{"compound": "GaF₃(011̄2) with one added GaF₃ unit", "system": "reaction Ga* + 3 F* + Hhfac(g) → GaF2(hfac)(g) + HF(g) at the added Ga atom (originally bonded to 6 F), in-plane supercell area: 2.01 nm2", "method": "rev-vdW-DF2//r²SCAN+rVV10", "remark": "r2SCAN+rVV10 missed its lab check on which materials etch", "overall reaction energy, normalised to the number of atoms removed [eV]": 1.47}
{"compound": "fluorinated beta-Ga₂O₃(010), 11.6 F/nm²", "system": "reaction Ga* + 3 F* + HNMe2(g) → Ga vacancy + GaF2(NMe2)(g) + HF(g) at a top Ga atom (originally bonded to 3 F and 2 O), in-plane supercell area: 1.37 nm2", "method": "r²SCAN+rVV10", "remark": "this method missed its lab check on which materials etch; the surface is metastable, as it has a lower form", "overall reaction energy, normalised to the number of atoms removed [eV]": 5.21}
{"compound": "MgCl₂(s)", "space_group": "R-3m", "system": "etch reaction MgCl2(s) + C2H6(g) → MgCl(C2H5)(g) + HCl(g)", "method": "RPBE//r²SCAN+rVV10", "remark": "only r2SCAN+rVV10 has a lab check's verdict", "overall reaction energy, normalised to the number of atoms removed [eV]": 3.78}
{"compound": "fivefold site of ScF₃(100)", "system": "reaction Sc* + 3 F* + 2 SiCl4(g) → Sc vacancy + ScFCl2(g) + 2 SiFCl3(g) at a top Sc atom (originally bonded to 5 F), in-plane supercell area: 1.62 nm2", "method": "r²SCAN+rVV10", "remark": "this method missed its lab check on which materials etch; the vacancy's form may be peculiar to r2SCAN+rVV10", "overall reaction energy, normalised to the number of atoms removed [eV]": 4.56}
{"compound": "(0001) LaF₃ surface", "system": "reaction La* + 3 F* + C2H6(g) → La vacancy + LaF2(C2H5)(g) + HF(g) at a top La atom (originally bonded to 9 F), in-plane supercell area: 1.33 nm2", "method": "ωB97M-V//r²SCAN+rVV10", "remark": "r2SCAN+rVV10 missed its lab check on which materials etch", "overall reaction energy, normalised to the number of atoms removed [eV]": 9.29}
{"compound": "(100) HfF₄ surface", "system": "reaction Hf* + 4 F* + PEt3(g) → Hf vacancy + HfF4(PEt3)(g) at a top Hf atom (originally bonded to 6 F), in-plane supercell area: 1.52 nm2", "method": "r²SCAN+rVV10", "remark": "not checked against measurements", "overall reaction energy, normalised to the number of atoms removed [eV]": 2.58}
{"compound": "(100) LiF surface", "system": "reaction Li* + F* + Ga(NMe2)3(g) → Li vacancy + Li(NMe2)(g) + GaF(NMe2)2(g) at a top Li atom (originally bonded to 5 F), in-plane supercell area: 1.18 nm2", "method": "rev-vdW-DF2//r²SCAN+rVV10", "remark": "r2SCAN+rVV10 missed its lab check on which materials etch", "overall reaction energy, normalised to the number of atoms removed [eV]": 4.77}
{"compound": "ZrF₄(100) in the β phase", "system": "reaction Zr* + 4 F* + 4 HI(g) → Zr vacancy + ZrI4(g) + 4 HF(g) at a top Zr atom (originally bonded to 6 F), in-plane supercell area: 1.54 nm2", "method": "HSE06-D3(BJ)//r²SCAN+rVV10", "remark": "r2SCAN+rVV10 missed its lab check on which materials etch", "overall reaction energy, normalised to the number of atoms removed [eV]": 3.84}
{"compound": "AlF₃(s)", "space_group": "R-3c", "system": "etch reaction AlF3(s) + 2 HCl(g) → AlFCl2(g) + 2 HF(g)", "method": "rev-vdW-DF2//r²SCAN+rVV10", "remark": "only r2SCAN+rVV10 has a lab check's verdict", "overall reaction energy, normalised to the number of atoms removed [eV]": 3.31}
{"compound": "InF₃(s)", "space_group": "R-3c", "system": "etch reaction InF3(s) + HCl(g) → InF2Cl(g) + HF(g)", "method": "ωB97M-V//r²SCAN+rVV10", "remark": "only r2SCAN+rVV10 has a lab check's verdict", "overall reaction energy, normalised to the number of atoms removed [eV]": 2.84}
{"compound": "fluorinated monoclinic HfO2(-111), with 18.3 F per nm²", "system": "reaction Hf* + 4 F* + 2 H2(g) → Hf vacancy + HfH2F2(g) + 2 HF(g) at a top Hf atom (originally bonded to already come out onto the surface, 6.3 Å from its site, and has 6 F), in a rebuilt form of the surface, 1.31 nm² cell", "method": "rev-vdW-DF2//r²SCAN+rVV10", "remark": "r2SCAN+rVV10 missed its lab check on which materials etch; the surface has many rebuilt forms, and lower ones may exist; the surface is metastable, as it has a lower form", "overall reaction energy, normalised to the number of atoms removed [eV]": 6.62}
{"compound": "clean NiO(100)", "system": "reaction Ni* + 2 H(Me2amd)(g) → Ni vacancy holding 2 H + Ni(Me2amd)2(g) (Me2amd = N,N'-dimethylacetamidinate) at a top Ni atom (originally bonded to 5 O), in-plane supercell area: 1.38 nm2", "method": "RPBE//r²SCAN+rVV10", "remark": "r2SCAN+rVV10 missed its lab check on which materials etch", "overall reaction energy, normalised to the number of atoms removed [eV]": 0.44}